{"compound": "SrTaH7", "space_group": "#11", "method": "DFT-HSE06", "unit-cell edge length a [angstrom]": 3.767, "length of lattice vector b [angstrom]": 6.899, "unit cell dimension c [angstrom]": 6.894, "theoretical density [g/cc]": 5.133, "average distance from each atom to its closest neighbor [angstrom]": 1.878, "conventional-cell β [degrees]": 95.68}